{"compound": "NiRuMo2", "space_group": "Pmmm, no. 47", "method": "BLYP", "density of states within about 0.2 eV of the Fermi level [states/eV per atom]": 1.020, "mean Fermi velocity [10⁵ m/s]": 3.388, "energy relative to the P4/mmm structure [meV/atom]": 37.36}
{"compound": "Zr3Te", "space_group": "P4/mmm, no. 123", "method": "MS0", "volume [Å³/atom]": 25}
{"compound": "NiHfP", "space_group": "P-6m2, no. 187", "system": "(0001) plane strained biaxially by -2.4%", "method": "HSE06", "lowest optical phonon at the zone centre (negative if imaginary) [cm⁻¹]": 137.2}
{"compound": "AlW2", "space_group": "I4/mmm, no. 139", "method": "PBEsol", "lowest optical phonon at the zone centre (negative if imaginary) [cm⁻¹]": 147.6}